Simulation summary

PBE run on Ge2Sn3Si3 (R3m), at p = 2 GPa finished: density of states at the Fermi level = 0.033 states/eV per atom